DFT results

According to r²SCAN+rVV10, K3 Sn1 Te3 [P21/c] has an average K Bader charge of 0.80 e, an average Sn Bader charge of 0.60 e and an average Te Bader charge of -1.00 e. According to r²SCAN+rVV10, As1 Ge1 Te2 Th4 [P2/m] has a product of resistivity and electron mean free path along the least favourable axis of 23.5 ×10⁻¹⁶ Ω m². At the r²SCAN level, F5 Hg1 Rb1 [C2/m] shows a ⟨V_Bader⟩(Rb) of 25.9 Å^3, a ⟨V_Bader⟩(Hg) of 14.2 Å^3 and a ⟨V_Bader⟩(F) of 16.3 Å^3. At the r²SCAN level, Sr2CuGe3 [Fmmm] shows an unscreened Drude plasma energy of 1.74 eV, a smallest principal Drude plasma energy ħω_p of 1.36 eV, a position of the lowest plasmon resonance of 12.99 eV, a fraction of incident sunlight absorbed by an opaque specimen of 57 %, a luminous transmittance T_lum for a 10 nm thin film of 26 % and a hyperbolic window width of 0.00 eV.